Calculated properties

formula  space group  case  method  remark  result
zircon-type HfSiO4  -  germanium-for-hafnium substitution, net magnetization 1 μB (q = +1), 0 μB (q = 0)  r2SCAN meta-GGA  one charge would lose its carrier to a band  mass-weighted displacement ΔQ between the charge states (+1/0) 1.74 amu^½ Å; largest displacement of an atom between the charge states (+1/0) 0.08 Å
MoOF4* → MoOF3* + F* on Mo(110) precovered with 10.7 NH/nm²  -  slab cell with a surface area of 1.12 nm²  optB88-vdW//rev-vdW-DF2  the same calculation in rev-vdW-DF2 missed its lab check on clean surfaces' barriers; the barrier may be too high, as the path starts above the reactants' lowest state; the layer rearranges into a higher form than its reference, and a lower one may exist  activation barrier from the adsorbed reactant 0.66 eV; energy of the transition state relative to the gas-phase reactant -1.95 eV; energy of the transition state less that on the clean surface, both relative to the gas 1.58 eV
amorphous In-Ga-Zn-O (In:Ga:Zn = 2:1:3)  -  In atom (bonded to 5 O at 2.09 to 2.19 Å), melt-quench model no. 7, without defects  r2SCAN with semicore states  such values missed their lab check, which had only other elements; a learned potential made the glass  quadrupole coupling C_Q of ¹¹⁵In 158 MHz
ZrB2  #191  germanium-for-boron substitution  optB86b-vdW on r2SCAN geometries  not checked against measurements; may not be converged with the cell's size  solution energy (against bulk Ge and bulk B) 3.20 eV
SiOC(CH3)(CHC(CH3)(O)) adsorbed on the Ir (100) facet  -  -  RPBE//rev-vdW-DF2  the same calculation in rev-vdW-DF2 missed its lab check  formation energy (against CH4(g), H2O(g), SiH4(g) and H2(g)) 4.03 eV
solid Ni(C8H16N3S2)2 (C8H16N3S2 has SMILES CCN(CC)C([S-])=NC(=S)N(C)C)  -  molecular solid crystallizing in P21/c, primitive cell containing 2 formula units  r2SCAN+rVV10//rev-vdW-DF2  the same calculation in rev-vdW-DF2 missed its lab check on differences between like compounds; melting and decomposition are ignored; a very soft mode may overstate the entropy and pressure  log10 of the vapor pressure in Pa (25 °C) -17.7; log10 of the vapor pressure in Pa (275 °C) 0.1; log10 of the vapor pressure in Pa (325 °C) 1.9; log10 of the vapor pressure in Pa (375 °C) 3.4; sublimation temperature at a vapor pressure of 1 Torr 606 K
Al4Sb3As  P-43m  Sn on Sb's site, an ordered alloy  DD-RSH-CAM  this method missed its lab check  lowest stable charge -1 e
otherwise clean InN(10-10)  -  reaction OH* + H* → O* + H2(g) (elimination from an adsorbed fragment; the group's H leaves with the other site's H) at two bonded surface atoms (In-OH and N-H), 1.61 nm² cell  r2SCAN+rVV10  not checked against measurements; a spin crossing wasn't calculated; the surface rearranged as it relaxed  activation barrier (from the start of the path) 4.92 eV
amorphous Ga-Zn oxide (Ga:Zn = 2:1)  -  O atom (bonded to 2 Ga and 1 Zn; 3.05 Å from the defect) at an O vacancy (charge 0; the missing O was bonded to 2 Ga and 1 Zn; nearest metals Ga at 1.5 Å, Ga at 1.6 Å, Zn at 1.6 Å, Zn at 3.7 Å and Ga at 3.8 Å)  r2SCAN meta-GGA  such values missed their lab check; a learned potential made the glass  quadrupole coupling C_Q of ¹⁷O -4.27 MHz; field-gradient asymmetry η 0.86
hydroxylated m-ZrO2(-111) slab with 4.5 bridge-bonded OH per nm² of surface  -  surface O atom (bonded to Zr, and to Zr of the adsorbate; accepting an H bond from O; 0.5 Å above the adsorbate-free surface's top heavy atom) beside the adsorbed product of the step O-H* + O-Zr(C5H5)(NMe2)2* → (O)2Zr(C5H5)(NMe2)* + HNMe2 (earlier: ZrCp(NMe2)3 binds at O-H and loses NMe2 as HNMe2), areal coverage of 0.75 per square nanometer  r2SCAN+rVV10  the product may have lower forms  bond length O-Zr 2.04 Å; bond length O-Zr (to the adsorbate) 1.95 Å; hydrogen-bond length from H to its acceptor (accepted from O) 2.00 Å
AlF3  -  knocked-on aluminum atom, α-AlF3, 6 F neighbours, 176-atom supercell at 0 K, PKA direction [-0.73 1 -0.27 0.68], 43° from the closest bond direction, impact parameter 0.8 Å with the F atom 3.6 Å ahead, single trajectory at E_PKA = 29.7 eV  r2SCAN molecular dynamics  -  kinetic energy of the struck atom (at 36.16 fs) 3.97 eV; kinetic energy of the struck atom (at 53.35 fs) 1.84 eV; kinetic energy of the struck atom (at 80.09 fs) 0.58 eV; kinetic energy of the struck atom (at 123.17 fs) 0.55 eV; kinetic energy of the struck atom (at 181.71 fs) 0.15 eV; kinetic energy of the struck atom (at 272.7 fs) 0.21 eV
monoclinic HfO2  P21/c  S on O's site next to Si on Hf's site, charge 0, on the O site with 4 Hf at 2.14 to 2.25 Å, atom: Hf with 6 O at 2.02 to 2.24 Å and 1 S at 2.50 Å, 2.5 Å from the defect  r2SCAN meta-GGA  -  Bader charge of Hf (ground state) 2.59 e; change in the Bader charge of Hf (from the perfect crystal) -0.06 e
Ta(CH3)2(NH3)Cl2* → Ta(CH3)2(NH2)Cl2* + H* on the N-terminated ε-TaN(10-11) surface  -  -  harmonic transition-state theory on optB88-vdW//rev-vdW-DF2  the same calculation in rev-vdW-DF2 missed its lab check on barriers; a bond is so stretched that an adsorbate may be little more than its pieces; further bonds break past the saddle  log10 of the backward rate constant in s⁻¹ (300 °C, per site at unit coverages) -4.9
C(10-10) surface  #194  graphitic structure, 17.0 Å slab, relaxed in the 1×1 cell, a cut that shares one atomic plane's atoms between the two sides, for the C atom 0.15 Å below the outermost atom  r2SCAN+rVV10  may depend on the slab's thickness; the clean faces are a reconstruction, which may need heat to form  outward displacement from the bulk site -0.37 Å; lateral displacement from the bulk site 0.91 Å; Bader charge -0.02 e; shortest C-C distance 1.426 Å
a-In-Zn-O (cation ratio In:Zn = 1:2)  -  O atom (bonded to 1 In and 3 Zn at 1.94 to 2.10 Å) (the lower in coupling of 2 such), melt-quench model no. 4, without defects  r2SCAN with semicore states  such values missed their lab check; a learned potential made the glass  quadrupole coupling C_Q of ¹⁷O -3.23 MHz
H-terminated Si0.5Ge0.5(100)-(2×1) with one H per dimer atom  -  etch step (*Si)GeF3 + HF(g) → *SiH + GeF4(g) (HF breaking the last Ge-Si back bond; once the site has reacted with 2 HF), surface Ge with pre-reaction bonds to F of 1.73, 1.75 and 1.75 Å and to Si of 2.39 Å, of which the 2.39 Å one breaks, lateral cell area 1.22 nm²  rev-vdW-DF2//r2SCAN+rVV10  not checked against measurements; one random arrangement of the alloy  adsorption energy before reaction (negative if bound) -0.41 eV
XeF2 on Si(111) terminated by one Cl atom per surface Si atom  -  molecular adsorption, coverage 0.87 nm⁻²  r2SCAN+rVV10  at best metastable, as a reacted form is lower in r2SCAN+rVV10  shortest nonbonded distance from adsorbate Xe to surface Cl 3.73 Å; largest change in Xe-F bond length on adsorption 0.003 Å
Ge-H bond cleavage of cluster GeH(SiH3)2-H (SiGe model) by H2O(aq) helped by H3PO4  -  adduct-free direct pathway, 1 M etchant, 3 added explicit waters  ωB97M-V/SMD//B3LYP-D4  this method missed its lab check; the change with temperature is unreliable; ωB97M-V's barriers for Ge and SiGe are far above those from measured etch rates  Gibbs energy barrier at 80 °C (largest rise from the reactants or any minimum reached first) 159.9 kJ/mol; log10 of the Eyring rate per bond in s⁻¹ (80 °C, 1 mol/L of etchant) -10.8; Gibbs energy barrier at 160 °C (largest rise from the reactants or any minimum reached first) 174.6 kJ/mol; log10 of the Eyring rate per bond in s⁻¹ (160 °C, 1 mol/L of etchant) -8.1
(2×1)-reconstructed Ge(100) surface with one OH/H pair on every dimer and all OH on the same side of the row  -  etch step (*Ge)2(*GeH)Ge(OH) + H2O(g) + H2O(g) → (*Ge)(*GeH)Ge(OH)2 + *GeH + H2O(g) (H2O breaking the Ge-Ge back bond, with a second H2O as the proton's relay), Ge with initial-state bonds to O at 1.80 Å and to Ge at 2.44, 2.45 and 2.52 Å, 2.45 Å bond cleaving, in a 1.28 nm² cell  transition-state theory on RPBE//r2SCAN+rVV10  r2SCAN+rVV10 missed its lab check on barriers  log10 of the rate constant of crossing the barrier in s⁻¹ (from the adsorbed state, 25 °C) -20.6; log10 of the rate constant of crossing the barrier in s⁻¹ (from the adsorbed state, 250 °C) -6.8; log10 of the rate constant of crossing the barrier in s⁻¹ (from the adsorbed state, 600 °C) 0.5
otherwise bare InAs(110)  -  reaction C2H5* → H* + C2H4(g) (β-hydride elimination; the group's β H atom goes to a surface As atom that is three or more bonds from its site) at two bonded surface atoms (In-C2H5 and bare As), in-plane supercell area 1.57 nm²  r2SCAN+rVV10  -  length of the new H-As bond in the product 1.51 Å
amorphous In-Ga-Zn oxide (In:Ga:Zn = 3:2:1)  -  In atom (bonded to 5 O at 2.07 to 2.30 Å), defect-free, quenched sample 6  r2SCAN with semicore states  such values missed their lab check, which had only other elements; a learned potential made the glass  quadrupole coupling C_Q of ¹¹⁵In 264 MHz
β-Si3N4(0001) with 6.0 NH2 and 6.0 NH per nm²  -  band of the Si-N stretch of NH2 bonded to Si (mixed with the motion of the slab's own bonds; 9 modes per cell), 1.5 nm² cell  GGA-PBEsol  not checked against measurements; rough, from few k-points  infrared intensity (per cell, summed over both in-plane directions) 400 km/mol
interstitial H in amorphous In-W oxide (In:W = 5:1)  -  mean over sites  HSE06 (relaxed in HSE06)  a learned potential made the glass; not checked against measurements  lowest single-hop barrier (charge +1, the proton moves to another O) 0.80 eV
zinc-blende GaAs  #216  tin-for-gallium substitution paired with the arsenic vacancy, charge +1, spin 1/2, about Cs symmetry, nucleus: Ga with 3 As at 2.48 to 2.50 Å, with the most spin  PBEsol on HSE06 geometries  this charge is never the stable one  net spin on the atom (in its Voronoi cell) 0.316 electrons
one Cs atom on free-standing monolayer h-BN with a four-atom hole (one N and its three neighbours) whose 6 rim atoms each carry one H  -  where it lands, in a periodic sheet of 74 atoms  r2SCAN+rVV10  -  highest filled level relative to the vacuum (on the atom's side) -2.32 eV; lowest empty level relative to the vacuum (on the atom's side) -1.53 eV
P at the C site with added H near the interface between SiO2 and 4H-SiC(11-20)  -  interface 1, 2.1 Å inside the 4H-SiC  r2SCAN meta-GGA  one site in one model; shallow levels aren't counted; includes a wider rearrangement of the stack  stable charge with the Fermi level at the VBM of 4H-SiC 2 e; stable charge with the Fermi level at the CBM of 4H-SiC 0.00 e
CuAu-I ordered InGaAs2  P-4m2  vacancy of In next to interstitial H, In and Ga in alternate (001) planes (the real alloy is mostly random), charge -1, Cs symmetry, local vibrational mode: the 2nd highest of 3, a bend or wag of H across its bond to As  r2SCAN meta-GGA  -  share of the mode's kinetic energy (on the defect's H) 0.97; angle of the motion from the c axis (for the defect's H) 89 degrees
GaN(10-10) with 2.0 × 10¹⁴ NH2 cm⁻² replaced by Br, starting from one NH2 per top Ga and one H per top N  -  reaction NH2(surface) + 1/2 Br2(g) → Br(surface) + 1/2 N2(g) + H2(g), 0.99 nm² slab cell  r2SCAN+rVV10  not checked against measurements  mean reaction energy (from zero up to this coverage) -0.73 eV
Ta(110)-supported Re4 cluster  -  non-reacted adsorption configuration  r2SCAN+rVV10  this method missed its lab check; the program warned about an electronic state  energy of the heaped or upright form less the flat-lying form 2.34 eV
bare rutile GeO2(110)  -  ordered monolayer of the sulfonic acid C18H38O3S (R-SO3H → RSO3* + H*, R = octadecyl, H* on a surface anion)  rev-vdW-DF2  not checked against measurements; sensitive to the slab's thickness; a small difference, which magnifies errors  reaction energy per added molecule (on going from 2.80 to 3.74 per nm², negative if favourable) -2.4 eV
a-Ga-Zn-O (cation ratio Ga:Zn = 1:2)  -  Zn atom (bonded to 4 O; 3.90 Å from the defect) at interstitial H (charge -1; as a hydroxyl; nearest metals Zn at 2.5 Å, Ga at 2.5 Å, Zn at 2.6 Å, Zn at 2.7 Å and Zn at 3.0 Å)  r2SCAN meta-GGA  such values missed their lab check; a learned potential made the glass; metals trap two of the electrons, and in HSE06 such forms are almost never as stable as charge +1; includes a lasting rearrangement of the glass  quadrupole coupling C_Q of ⁶⁷Zn 29.1 MHz; field-gradient asymmetry η 0.75
gaseous PtMe(cod)  -  name: (1,5-cyclooctadiene)(methyl)platinum  G0W0@ωB97X-D3(BJ)//ωB97X-D3(BJ)  not checked against measurements  binding energy of occupied level 1 (counted from the highest, with levels of like energy grouped) 6.2 eV; binding energy of occupied level 2 (counted from the highest, with levels of like energy grouped) 7.9 eV; binding energy of occupied level 3 (counted from the highest, with levels of like energy grouped) 8.2 eV; binding energy of occupied level 4 (counted from the highest, with levels of like energy grouped) 8.4 eV; binding energy of occupied level 5 (counted from the highest, with levels of like energy grouped) 8.7 eV; binding energy of occupied level 6 (counted from the highest, with levels of like energy grouped) 8.9 eV